Relaxed structures from a DFT study of these cases:
- a Si vacancy with added H near the interface of SiO2 on Si(001) (model 2)
- a Si vacancy near the interface of SiO2 on Si(001) (model 2)

They can include metastable forms and reference structures, such as a clean host or a free molecule. Learned potentials proposed many of the starting structures, and made any amorphous part.

A periodic cell (H7O84Si166, net moment 1 μB), relaxed in r2SCAN:
257
Lattice="12.1738 0 0 0 12.1738 0 0.0833 -0.0539 29.9199" pbc="T T T"
H 12.104 8.152 0.065
Si 9.046 6.914 0.204
Si 7.023 10.719 0.559
Si 4.109 5.222 0.654
O 7.834 7.901 0.668
Si 0.915 0.392 0.848
O 8.584 5.54 0.928
H 3.51 1.202 1.122
Si 10.054 2.985 1.113
O 3.868 6.771 1.056
Si 11.141 7.726 1.095
Si 4.896 1.729 1.222
Si 0.019 4.071 1.224
O 2.027 11.399 1.151
Si 10.894 11.621 1.285
O 2.972 9.071 1.887
Si 7.304 8.808 1.951
Si 6.132 0.025 2.226
Si 8.718 4.564 2.241
Si 1.116 2.313 2.326
Si 4.726 3.731 2.368
Si 3.529 7.619 2.413
Si 9.903 1.126 2.506
Si 12.036 6.041 2.469
Si 10.973 9.623 2.476
Si 2.497 10.534 2.459
Si 6.72 4.235 3.549
Si 5.571 7.967 3.516
Si 9.014 9.154 3.637
Si 4.336 11.465 3.628
Si 7.91 0.63 3.658
Si 2.949 2.98 3.691
Si 1.782 6.647 3.705
Si 10.255 5.431 3.831
Si 0.619 10.192 3.836
Si 11.627 1.787 3.902
Si 6.108 6.09 4.909
Si 3.659 1.132 4.991
Si 7.28 2.439 5.018
Si 4.922 9.679 5.028
Si 8.473 10.959 5.039
Si 2.372 4.811 5.059
Si 9.617 7.316 5.062
Si 0.032 12.073 5.146
Si 10.943 3.631 5.179
Si 1.206 8.398 5.173
Si 4.268 5.444 6.322
Si 1.878 0.53 6.437
Si 5.459 1.781 6.386
Si 7.831 6.668 6.423
Si 11.486 7.852 6.442
Si 3.085 9.058 6.414
Si 6.685 10.318 6.426
Si 10.321 11.505 6.425
Si 9.082 3.007 6.451
Si 0.598 4.241 6.498
Si 4.853 3.624 7.737
Si 9.717 1.163 7.779
Si 1.228 2.369 7.787
Si 8.466 4.845 7.797
Si 12.123 6.057 7.833
Si 3.654 7.235 7.76
Si 7.253 8.489 7.796
Si 10.924 9.685 7.797
Si 2.467 10.88 7.792
Si 6.061 12.124 7.78
Si 7.897 0.548 9.124
Si 11.564 1.753 9.137
Si 3.043 3 9.14
Si 1.813 6.675 9.142
Si 9.095 9.074 9.14
Si 0.612 10.284 9.131
Si 6.643 4.226 9.159
Si 10.298 5.431 9.172
Si 5.428 7.878 9.158
Si 4.258 11.491 9.181
Si 3.653 1.159 10.51
Si 7.263 2.358 10.475
Si 10.928 3.579 10.49
Si 2.418 4.838 10.485
Si 6.04 6.077 10.522
Si 9.712 7.277 10.521
Si 1.21 8.487 10.539
Si 8.505 10.904 10.492
Si 12.176 12.092 10.505
Si 4.805 9.656 10.582
Si 9.086 2.944 11.819
Si 0.585 4.232 11.824
Si 6.673 10.328 11.843
Si 1.843 0.498 11.87
Si 5.469 1.759 11.887
Si 4.218 5.446 11.888
Si 7.873 6.709 11.859
Si 11.539 7.904 11.883
Si 10.345 11.469 11.862
Si 2.98 9.023 12.012
Si 1.234 2.38 13.115
Si 8.436 4.804 13.095
Si 9.692 1.107 13.184
Si 4.895 3.627 13.204
Si 12.113 6.054 13.191
Si 7.318 8.577 13.226
Si 10.963 9.703 13.327
Si 6.03 12.089 13.261
Si 3.554 7.138 13.4
Si 2.406 10.884 13.37
Si 11.573 1.785 14.407
Si 10.212 5.435 14.424
Si 3.093 2.876 14.469
Si 5.501 7.913 14.536
Si 7.871 0.496 14.581
Si 6.711 4.263 14.575
Si 9.115 9.171 14.702
Si 4.274 11.433 14.732
Si 1.62 6.5 14.783
Si 0.571 10.332 14.787
H 2.721 3.983 15.409
Si 11.043 3.652 15.685
Si 7.448 2.424 15.831
Si 3.725 1.189 15.946
Si 6.409 6.231 15.865
Si 9.418 7.135 15.858
Si 12.15 0.163 15.985
Si 1.079 8.397 16.113
Si 4.885 9.565 16.113
Si 8.521 11.006 16.162
Si 0.79 4.81 16.491
O 7.919 6.668 16.475
Si 9.421 2.672 17.129
Si 4.363 6.21 17.052
Si 10.13 0.346 17.233
Si 5.607 1.973 17.177
Si 11.393 7.298 17.238
Si 1.783 1.032 17.254
Si 3.211 8.293 17.295
O 12.122 5.856 17.462
Si 6.766 10.003 17.536
O 5.339 3.393 17.922
Si 1.522 3.253 18.141
H 2.087 0.089 18.355
O 5.961 0.924 18.362
O 9.097 3.46 18.556
Si 4.307 4.453 18.569
O 11.042 7.68 18.772
O 2.915 3.682 18.879
O 3.05 8.554 18.914
O 10.244 10.156 18.891
Si 6.054 11.632 19.025
O 0.37 3.342 19.307
Si 10.627 11.672 19.337
O 6.317 7.117 19.516
Si 7.136 8.537 19.469
Si 10.234 8.741 19.654
O 4.607 11.265 19.659
O 8.705 8.264 19.847
O 12.175 11.766 19.848
O 4.912 4.929 19.993
Si 8.958 3.225 20.156
O 7.135 11.69 20.239
O 8.032 1.936 20.424
Si 2.968 8.304 20.513
Si 5.407 6.329 20.624
H 6.548 9.306 20.587
O 9.721 12.087 20.623
O 2.459 0.012 20.794
O 10.416 2.905 20.761
Si 12.018 3.047 20.81
O 1.457 7.872 20.909
Si 8.227 0.434 20.986
O 8.291 4.471 20.955
O 4.093 7.224 20.981
O 11.097 8.971 20.994
Si 3.729 11.208 21.007
Si 0.879 0.146 21.104
O 3.238 9.697 21.27
O 0.518 1.691 21.356
Si 0.084 8.12 21.739
O 0.181 4.198 21.878
O 6.311 5.922 21.912
O 11.573 6.687 21.973
Si 7.376 4.746 22.279
O 4.624 11.626 22.277
H 8.047 0.361 22.438
O 0.605 11.474 22.434
O 6.656 3.355 22.719
Si 11.995 5.418 22.858
O 0.366 8.938 23.107
O 8.264 5.206 23.56
Si 0.102 10.467 23.572
O 4.994 1.558 23.7
O 1.135 5.813 23.692
Si 4.641 -0.006 23.792
O 10.707 10.787 23.807
O 10.838 5.162 23.938
Si 6.13 2.625 24.069
O 3.189 11.953 24.466
Si 9.439 4.755 24.589
O 5.74 11.418 24.693
O 9.524 3.147 24.75
O 8.218 10.608 24.787
O 7.31 1.834 24.861
O 5.59 6.347 24.934
O 6.31 8.876 24.948
O 0.95 10.691 24.94
O 5.477 3.746 25.016
O 3.216 5.22 24.99
Si 9.726 11.091 25.053
Si 1.629 5.399 25.16
O 9.643 0.525 25.287
Si 6.742 10.371 25.376
Si 8.809 1.9 25.478
Si 4.725 5.085 25.468
Si 2.411 11.052 25.548
O 0.953 3.968 25.573
Si 6.034 7.587 25.866
O 3.276 9.728 25.903
O 9.225 5.464 26.04
O 1.258 6.6 26.191
O 10.318 10.171 26.24
O 2.921 2.52 26.489
Si 1.374 2.915 26.739
O 7.37 7.224 26.703
O 0.463 1.55 26.822
O 4.837 7.896 26.908
O 6.696 10.49 27.011
O 2.216 11.809 26.964
O 8.744 2.227 27.056
O 4.729 5.125 27.086
H 3.602 2.557 27.17
Si 8.278 6.004 27.245
Si 3.72 8.987 27.285
O 12.022 8.488 27.502
Si 1.088 7.409 27.587
Si 11.144 9.867 27.582
Si 0.913 0.24 27.702
O 7.303 4.787 27.72
O 2.425 8.269 27.93
O 12.039 11.195 27.856
O 5.444 2.882 28.069
O 1.143 3.691 28.122
Si 5.77 4.479 28.124
O 5.52 0.263 28.27
O 4.421 10.027 28.325
Si 5.84 10.833 28.374
O 9.277 0.133 28.51
O 9.132 6.561 28.513
Si 8.866 1.701 28.562
O 0.915 6.261 28.736
O 10.022 9.777 28.774
Si 5.862 1.648 29.048
O 1.237 0.762 29.205
O 7.452 1.795 29.335
Si 1.306 4.767 29.294
O 9.874 2.624 29.422
O 5.485 5.097 29.584
Si 9.391 11.073 29.597
O 2.875 4.696 29.751

A periodic cell (H7O84Si166, net moment 1 μB), relaxed in r2SCAN:
257
Lattice="12.1738 0 0 0 12.1738 0 0.0833 -0.0539 29.9199" pbc="T T T"
H 12.106 8.198 0.077
Si 9.049 6.956 0.21
Si 7.01 10.753 0.556
Si 4.086 5.26 0.671
O 7.834 7.938 0.676
Si 0.91 0.419 0.829
O 8.588 5.579 0.928
H 3.498 1.238 1.135
Si 10.036 3.019 1.107
O 3.84 6.809 1.071
Si 11.141 7.768 1.104
Si 4.884 1.764 1.232
Si 12.173 4.108 1.235
O 2.018 11.433 1.16
Si 10.886 11.654 1.277
O 2.954 9.113 1.905
Si 7.296 8.848 1.953
Si 6.122 0.061 2.229
Si 8.709 4.605 2.243
Si 1.106 2.345 2.314
Si 4.713 3.769 2.374
Si 3.514 7.662 2.428
Si 9.894 1.16 2.499
Si 12.029 6.081 2.478
Si 10.968 9.666 2.485
Si 2.484 10.578 2.475
Si 6.711 4.288 3.543
Si 5.561 8.015 3.521
Si 9.005 9.203 3.642
Si 4.326 11.511 3.635
Si 7.901 0.674 3.655
Si 2.931 3.023 3.69
Si 1.769 6.694 3.721
Si 10.245 5.475 3.835
Si 11.618 1.828 3.895
Si 0.605 10.243 3.854
Si 6.1 6.139 4.908
Si 3.647 1.183 4.992
Si 7.278 2.496 5.005
Si 4.913 9.729 5.036
Si 8.461 11.008 5.043
Si 2.363 4.855 5.065
Si 9.611 7.364 5.065
Si 10.94 3.673 5.177
Si 1.197 8.45 5.189
Si 12.185 12.127 5.162
Si 4.261 5.499 6.322
Si 1.865 0.588 6.441
Si 5.456 1.852 6.367
Si 9.077 3.055 6.447
Si 7.823 6.714 6.42
Si 3.079 9.118 6.428
Si 6.675 10.374 6.433
Si 10.292 11.568 6.444
Si 0.588 4.292 6.501
Si 11.474 7.907 6.452
Si 4.848 3.683 7.734
Si 6.063 0.036 7.759
Si 9.683 1.228 7.809
Si 1.218 2.426 7.794
Si 8.463 4.89 7.791
Si 12.115 6.109 7.838
Si 3.653 7.29 7.763
Si 7.246 8.534 7.791
Si 10.909 9.746 7.803
Si 2.463 10.95 7.802
Si 11.549 1.811 9.143
Si 3.037 3.069 9.139
Si 1.809 6.735 9.14
Si 9.078 9.126 9.14
Si 0.597 10.357 9.132
Si 7.85 0.63 9.167
Si 6.644 4.275 9.155
Si 10.289 5.482 9.172
Si 5.43 7.927 9.164
Si 4.271 11.611 9.157
Si 12.169 -0.012 10.521
Si 3.639 1.25 10.532
Si 7.182 2.438 10.546
Si 10.906 3.63 10.496
Si 2.417 4.902 10.487
Si 6.056 6.111 10.523
Si 9.706 7.33 10.518
Si 1.212 8.56 10.521
Si 4.853 9.783 10.508
Si 8.488 10.959 10.487
Si 9.061 2.98 11.826
Si 0.581 4.271 11.814
Si 10.332 11.501 11.847
Si 1.832 0.599 11.889
Si 4.226 5.509 11.885
Si 7.882 6.748 11.875
Si 11.542 7.95 11.87
Si 3.029 9.224 11.883
Si 6.675 10.4 11.862
Si 5.354 1.903 12.015
Si 8.431 4.829 13.117
Si 9.641 1.113 13.17
Si 1.198 2.454 13.164
Si 12.145 6.095 13.165
Si 3.702 7.396 13.168
Si 7.363 8.634 13.239
Si 5.989 -0.007 13.271
Si 10.984 9.747 13.315
Si 4.673 3.771 13.429
Si 2.42 10.985 13.352
Si 11.517 1.758 14.378
Si 10.259 5.415 14.428
Si 1.81 6.874 14.423
Si 5.546 7.99 14.543
Si 7.84 0.516 14.587
Si 6.681 4.307 14.61
Si 9.174 9.172 14.71
Si 2.72 3.18 14.814
Si 0.591 10.405 14.757
Si 4.248 11.547 14.754
H 2.31 5.75 15.264
Si 10.938 3.556 15.698
Si 7.39 2.43 15.855
Si 6.469 6.283 15.885
Si 9.522 7.114 15.855
Si 12.137 0.179 15.985
Si 3.611 1.306 15.984
Si 1.208 8.482 16.011
Si 4.897 9.635 16.12
Si 8.505 10.995 16.137
Si 0.852 4.203 16.514
O 7.998 6.703 16.471
O 0.437 5.742 17.009
Si 11.698 7.122 17.028
Si 4.427 6.231 17.076
Si 10.106 0.281 17.212
Si 5.547 1.977 17.197
Si 9.36 2.591 17.167
Si 3.265 8.311 17.292
Si 1.792 0.832 17.375
Si 6.789 9.995 17.541
O 5.365 3.389 17.991
H 2.103 11.835 18.23
O 5.926 0.88 18.333
Si 1.532 2.993 18.384
O 9.145 3.369 18.617
Si 4.305 4.45 18.589
O 11.441 7.446 18.611
O 10.51 9.944 18.701
O 2.934 3.646 18.917
O 3.011 8.533 18.91
Si 6.004 11.602 19.028
Si 10.639 11.48 19.238
O 8.95 7.94 19.347
Si 7.384 8.428 19.339
Si 10.476 8.482 19.388
O 6.393 7.132 19.512
O 0.486 3.132 19.624
O 4.532 11.244 19.613
O 12.147 11.731 19.81
O 4.904 4.978 19.998
Si 8.97 3.125 20.212
O 6.985 11.665 20.317
O 8.103 1.791 20.442
Si 2.986 8.302 20.516
O 9.622 11.758 20.477
Si 5.461 6.363 20.614
H 7.186 9.22 20.571
O 2.401 0.018 20.789
O 11.122 8.711 20.846
O 10.403 2.855 20.891
Si 8.232 0.269 20.968
O 8.257 4.369 20.966
O 4.177 7.292 20.974
O 1.52 7.798 20.976
Si 3.685 11.22 20.985
Si 0.82 -0.014 21.129
Si 11.997 2.855 21.069
O 3.209 9.709 21.265
O 0.336 1.435 21.627
Si 0.077 7.929 21.704
O 6.352 5.926 21.9
O 11.653 6.441 21.85
O 0.189 3.943 22.186
O 4.59 11.675 22.235
Si 7.36 4.707 22.285
O 0.626 11.108 22.313
H 8.172 0.194 22.429
O 6.591 3.345 22.73
Si 12.009 5.316 22.938
O 0.158 8.704 23.129
Si 12.221 10.268 23.545
O 8.256 5.162 23.562
O 1.135 5.822 23.732
Si 4.599 -0.014 23.772
O 4.947 1.555 23.753
O 10.695 10.755 23.791
O 10.821 5.231 24.011
Si 6.103 2.611 24.091
O 3.138 11.897 24.415
Si 9.424 4.751 24.615
O 5.705 11.396 24.652
O 7.314 1.823 24.84
O 9.54 3.14 24.754
O 8.198 10.619 24.776
O 0.945 10.524 24.875
O 3.228 5.213 25.004
O 5.6 6.347 24.952
O 6.303 8.875 24.961
Si 9.715 11.08 25.037
O 5.487 3.738 25.059
Si 1.646 5.411 25.194
O 9.648 0.516 25.27
Si 6.721 10.381 25.364
Si 8.811 1.891 25.467
Si 4.737 5.087 25.488
Si 2.374 10.982 25.498
O 0.967 3.984 25.607
Si 6.031 7.593 25.886
O 3.283 9.702 25.893
O 9.186 5.449 26.063
O 1.286 6.619 26.217
O 10.298 10.157 26.227
O 2.905 2.474 26.569
O 7.365 7.239 26.726
O 0.443 1.564 26.822
Si 1.365 2.921 26.773
O 4.836 7.899 26.932
O 2.144 11.768 26.891
O 8.73 2.225 27.043
O 6.673 10.529 26.996
O 4.724 5.145 27.105
H 3.608 2.654 27.202
Si 8.268 6.018 27.273
Si 3.716 8.994 27.293
O 12.012 8.505 27.508
Si 1.084 7.433 27.605
Si 11.118 9.874 27.579
Si 0.891 0.238 27.676
O 7.296 4.809 27.768
O 11.993 11.216 27.847
O 2.417 8.297 27.954
O 5.422 2.915 28.093
O 1.118 3.705 28.15
Si 5.758 4.509 28.156
O 5.498 0.292 28.272
O 4.41 10.053 28.319
Si 5.826 10.864 28.367
O 9.267 0.155 28.512
O 9.138 6.592 28.521
Si 8.852 1.721 28.558
O 0.896 6.286 28.751
O 9.996 9.792 28.772
Si 5.845 1.671 29.058
O 1.252 0.747 29.177
O 7.437 1.816 29.33
Si 1.287 4.793 29.311
O 9.855 2.654 29.416
O 5.466 5.141 29.607
Si 9.378 11.095 29.598
O 2.86 4.728 29.759

A periodic cell (H7O84Si166, charge +1), relaxed in r2SCAN:
257
Lattice="12.1738 0 0 0 12.1738 0 0.0833 -0.0539 29.9199" pbc="T T T"
H 12.123 8.165 0.068
Si 9.054 6.919 0.193
Si 7.029 10.726 0.557
Si 4.122 5.233 0.655
O 7.849 7.909 0.67
Si 0.928 0.395 0.846
O 8.596 5.548 0.928
H 3.524 1.208 1.136
Si 10.064 2.989 1.107
O 3.896 6.784 1.063
Si 11.152 7.73 1.087
Si 4.91 1.737 1.223
Si 0.029 4.073 1.219
O 2.041 11.406 1.159
Si 10.904 11.626 1.28
Si 7.318 8.816 1.948
O 2.989 9.077 1.898
Si 6.146 0.033 2.227
Si 8.73 4.57 2.236
Si 1.129 2.317 2.323
Si 4.739 3.739 2.368
Si 3.548 7.625 2.417
Si 9.917 1.131 2.505
Si 12.049 6.045 2.463
Si 10.986 9.627 2.473
Si 2.512 10.54 2.465
Si 6.735 4.24 3.548
Si 5.591 7.972 3.521
Si 9.031 9.159 3.638
Si 4.356 11.469 3.633
Si 7.926 0.633 3.659
Si 2.963 2.982 3.689
Si 1.796 6.646 3.701
Si 10.271 5.434 3.827
Si 0.632 10.194 3.836
Si 11.642 1.79 3.9
Si 6.126 6.093 4.911
Si 3.675 1.135 4.992
Si 7.297 2.445 5.016
Si 4.946 9.682 5.035
Si 8.492 10.963 5.041
Si 2.388 4.812 5.058
Si 9.635 7.319 5.06
Si 0.048 12.076 5.146
Si 10.96 3.635 5.176
Si 1.224 8.398 5.17
Si 4.286 5.446 6.321
Si 1.896 0.529 6.439
Si 5.479 1.784 6.384
Si 9.101 3.01 6.449
Si 7.851 6.667 6.424
Si 11.504 7.85 6.439
Si 3.103 9.056 6.413
Si 6.711 10.317 6.435
Si 10.34 11.507 6.429
Si 0.615 4.24 6.496
Si 4.87 3.625 7.736
Si 9.738 1.171 7.78
Si 1.246 2.368 7.786
Si 8.486 4.846 7.798
Si 12.142 6.055 7.831
Si 3.673 7.234 7.76
Si 7.286 8.485 7.807
Si 10.945 9.683 7.796
Si 2.482 10.875 7.79
Si 6.082 12.128 7.779
Si 7.922 0.549 9.123
Si 11.587 1.752 9.142
Si 3.062 2.998 9.14
Si 1.83 6.671 9.14
Si 0.628 10.277 9.133
Si 6.664 4.222 9.161
Si 10.321 5.427 9.175
Si 5.448 7.875 9.158
Si 9.132 9.062 9.158
Si 4.278 11.493 9.172
Si 3.663 1.152 10.503
Si 7.278 2.356 10.477
Si 10.949 3.58 10.494
Si 2.436 4.837 10.485
Si 6.066 6.075 10.522
Si 9.759 7.259 10.546
Si 1.226 8.48 10.539
Si 8.528 10.904 10.488
Si 12.187 12.083 10.505
Si 4.833 9.661 10.572
Si 9.114 2.936 11.822
Si 0.615 4.222 11.843
Si 6.696 10.333 11.834
Si 1.855 0.483 11.862
Si 5.481 1.746 11.882
Si 4.236 5.439 11.889
Si 7.901 6.709 11.864
Si 11.597 7.872 11.936
Si 10.361 11.452 11.867
Si 2.994 9.047 11.988
Si 1.246 2.356 13.108
Si 8.472 4.801 13.087
Si 9.705 1.094 13.186
Si 4.9 3.611 13.197
Si 7.355 8.588 13.218
Si 12.2 6.016 13.266
Si 10.966 9.682 13.339
Si 6.042 12.083 13.259
Si 3.612 7.182 13.357
Si 2.407 10.879 13.369
Si 11.591 1.766 14.413
Si 3.098 2.845 14.472
Si 6.73 4.235 14.549
Si 10.24 5.442 14.458
Si 5.523 7.958 14.509
Si 7.884 0.491 14.581
Si 9.117 9.156 14.729
Si 4.279 11.421 14.72
Si 0.564 10.318 14.782
Si 1.796 6.482 14.941
H 2.693 3.924 15.425
Si 11.012 3.623 15.682
Si 7.449 2.411 15.837
Si 6.32 6.203 15.781
Si 3.718 1.157 15.946
Si 9.346 7.104 15.894
Si 12.142 0.136 15.992
Si 1.031 8.402 16.143
Si 4.869 9.57 16.114
Si 8.512 11.003 16.168
O 7.819 6.628 16.451
Si 0.753 4.73 16.578
Si 4.019 6.164 16.832
Si 10.125 0.324 17.243
Si 5.583 1.989 17.165
Si 9.415 2.643 17.152
Si 1.784 0.961 17.266
Si 11.34 7.261 17.267
Si 3.138 8.353 17.308
O 12.108 5.833 17.486
Si 6.734 10.055 17.539
O 5.27 3.463 17.782
Si 1.494 3.151 18.205
H 2.105 -0.011 18.337
O 5.928 1.009 18.41
Si 4.201 4.462 18.47
O 9.119 3.436 18.574
O 11.006 7.642 18.801
O 2.901 3.596 18.897
O 3.091 8.589 18.927
O 10.276 10.136 18.881
Si 6.027 11.691 19.029
Si 10.631 11.655 19.345
O 0.355 3.239 19.37
O 6.267 7.178 19.461
Si 7.103 8.589 19.469
Si 10.213 8.734 19.668
O 4.585 11.306 19.655
O 4.853 5.026 19.83
O 8.67 8.296 19.835
O 12.177 11.776 19.848
Si 8.951 3.214 20.178
O 7.125 11.697 20.224
O 8.029 1.923 20.433
Si 2.962 8.342 20.529
Si 5.372 6.364 20.564
H 6.519 9.335 20.602
O 9.71 12.062 20.619
O 2.447 0.043 20.806
O 10.394 2.903 20.819
Si 11.997 2.999 20.886
O 8.266 4.467 20.938
O 1.442 7.93 20.893
Si 8.222 0.42 20.993
O 4.073 7.246 20.988
O 11.063 8.958 21.014
Si 3.725 11.246 21.018
Si 0.868 0.118 21.134
O 3.245 9.731 21.283
O 0.459 1.638 21.456
Si 0.066 8.108 21.741
O 6.267 5.896 21.835
O 0.194 4.163 21.921
O 11.597 6.649 21.913
Si 7.34 4.744 22.256
O 4.635 11.667 22.272
H 8.04 0.334 22.442
O 0.623 11.374 22.415
O 6.624 3.355 22.706
Si 11.988 5.412 22.859
O 0.32 8.881 23.14
O 8.223 5.221 23.534
Si 0.089 10.423 23.587
O 4.964 1.577 23.728
O 1.112 5.832 23.703
Si 4.631 0.009 23.801
O 10.703 10.789 23.808
O 10.799 5.189 23.907
Si 6.114 2.637 24.073
O 3.173 11.936 24.448
Si 9.405 4.775 24.565
O 9.5 3.166 24.727
O 5.733 11.434 24.696
O 8.212 10.618 24.791
O 7.299 1.845 24.855
O 5.574 6.368 24.935
O 0.945 10.662 24.945
O 5.482 3.771 25.017
O 3.205 5.225 24.982
O 6.296 8.892 24.952
Si 9.72 11.103 25.052
Si 1.621 5.411 25.165
O 9.638 0.541 25.267
Si 6.735 10.385 25.379
Si 8.802 1.915 25.464
Si 4.714 5.102 25.467
Si 2.404 11.043 25.546
O 0.938 3.983 25.577
Si 6.024 7.604 25.871
O 3.277 9.73 25.912
O 9.201 5.482 26.016
O 1.262 6.613 26.197
O 10.316 10.191 26.243
O 2.916 2.525 26.456
Si 1.374 2.922 26.732
O 7.362 7.242 26.703
O 0.458 1.561 26.83
O 4.835 7.904 26.923
O 8.753 2.237 27.045
O 6.691 10.502 27.014
O 2.21 11.818 26.952
H 3.598 2.537 27.136
O 4.714 5.135 27.087
Si 8.268 6.016 27.234
Si 3.716 8.995 27.298
O 12.018 8.497 27.503
Si 1.086 7.42 27.592
Si 11.144 9.877 27.581
Si 0.913 0.248 27.701
O 7.295 4.797 27.706
O 2.42 8.28 27.945
O 12.04 11.203 27.863
O 5.439 2.889 28.064
O 1.173 3.695 28.123
Si 5.764 4.487 28.115
O 5.516 0.272 28.276
O 4.417 10.038 28.336
Si 5.836 10.843 28.376
O 9.28 0.142 28.508
O 9.129 6.563 28.505
Si 8.871 1.711 28.552
O 0.911 6.267 28.738
O 10.022 9.784 28.776
Si 5.866 1.66 29.043
O 1.251 0.764 29.204
O 7.456 1.809 29.323
Si 1.315 4.775 29.291
O 9.881 2.629 29.418
O 5.491 5.1 29.581
Si 9.394 11.083 29.594
O 2.878 4.716 29.768
